Calculated properties

## amorphous SiO2 with 4.1 OH per nm², reaction O-H* + Mo(cht)(CO)3 → O-Mo(CO)3(cht·H)* (Mo(cht)(CO)3 = tricarbonyl(cycloheptatriene)molybdenum), 1.45 nm² cell
r2SCAN+rVV10 results
remark: one patch of a glass that a learned potential made; the slab has a lower form
Bader charge on the reacting O atom in the transition state: -1.49 e
Bader charge on the reacting H atom in the transition state: 0.34 e
Bader charge on the reacting Mo atom in the transition state: 1.40 e
Bader charge on the reacting C atom in the transition state: -0.23 e